First-principles data

ωB97M-V/SMD//B3LYP-D4 gives the first transition state in the aqueous cleavage of the Ge-O bond of Ge(OH)3-OSiH3 (a cluster model of SiGe's oxide) by OH⁻ (3 further explicit waters, etchant at 1 mol/L, associative path; at this point: Ge-O forms and H transfer) a Wiberg bond order between the central Ge and the leaving O of 0.64, a partial charge on the central Ge from IAO population analysis of 1.72 e, an IAO atomic charge on the departing O atom of -1.01 e and a Wiberg index of the developing Ge···O bond of 0.22.
ωB97M-V/SMD//B3LYP-D4 predicts that the second transition state in the aqueous cleavage of the Ge-O bond of Ge(OH)3-OGe(OH)3 (a cluster model of GeO2) by HO2⁻ (keeping its O-O bond) (3 further explicit waters, etchant at 1 mol/L, associative path; at this point: Ge-O breaks) has a Wiberg bond order between the central Ge and the leaving O of 0.13, a partial charge on the central Ge from IAO population analysis of 1.73 e and an IAO atomic charge on the departing O atom of -0.96 e.
ωB97M-V/SMD//B3LYP-D4 gives the third transition state in the aqueous cleavage of the Ge-O bond of Ge(OH)3-OH by F⁻ (3 further explicit waters, etchant at 1 mol/L, associative path; at this point: Ge-O breaks and H transfer) a Wiberg bond order between the central Ge and the leaving O of 0.29, a partial charge on the central Ge from IAO population analysis of 1.75 e and an IAO atomic charge on the departing O atom of -0.72 e.
ωB97M-V/SMD//B3LYP-D4 gives the fourth transition state in the aqueous cleavage of the Ge-O bond of Ge(OH)2F-OSiH3 (a cluster model of SiGe's oxide) by F⁻ (3 further explicit waters, etchant at 1 mol/L, associative path; at this point: Ge-O breaks) a Wiberg bond order between the central Ge and the leaving O of 0.13, a partial charge on the central Ge from IAO population analysis of 1.77 e and an IAO atomic charge on the departing O atom of -0.88 e.
ωB97M-V/SMD//B3LYP-D4 gives the GeO₂ model cluster Ge(OH)₂F-OGe(OH)₃ at the first transition state of its germanium–oxygen bond cleavage by HF in aqueous medium (3 further explicit waters, etchant at 1 mol/L, associative path; at this point: Ge-F forms and H transfer) a Wiberg bond order between the central Ge and the leaving O of 0.77, a partial charge on the central Ge from IAO population analysis of 1.83 e, an IAO atomic charge on the departing O atom of -0.93 e and a Wiberg index of the developing Ge···F bond of 0.12.
ωB97M-V/SMD//B3LYP-D4 predicts that the third intermediate in the aqueous cleavage of the Ge-O bond of Ge(OH)2F-OGe(OH)3 (a cluster model of GeO2) by HF2⁻ (3 further explicit waters, etchant at 1 mol/L, associative path; at this point: adduct) has a Wiberg bond order between the central Ge and the leaving O of 0.36, a partial charge on the central Ge from IAO population analysis of 1.80 e and an IAO atomic charge on the departing O atom of -0.80 e.
ωB97M-V/SMD//B3LYP-D4 predicts that TS3 (GeCl(OH)₂-OGeH₃ + HF, Ge–O cleavage path, GeO₂ cluster model, aq.) (3 further explicit waters, etchant at 1 mol/L, associative path; at this point: Ge-O breaks) has a Wiberg bond order between the central Ge and the leaving O of 0.13, a partial charge on the central Ge from IAO population analysis of 1.64 e and an IAO atomic charge on the departing O atom of -0.82 e.
ωB97M-V/SMD//B3LYP-D4 predicts that the first transition state in GeO₂ etching by aqueous HF with H₃O⁺, modeled as Ge-O bond breaking in the GeF₃-OGe(OH)₃ cluster (3 further explicit waters, etchant at 1 mol/L, its parts already together, associative path; at this point: Ge-O forms) has a Wiberg bond order between the central Ge and the leaving O of 0.86, a partial charge on the central Ge from IAO population analysis of 2.00 e and an IAO atomic charge on the departing O atom of -0.91 e.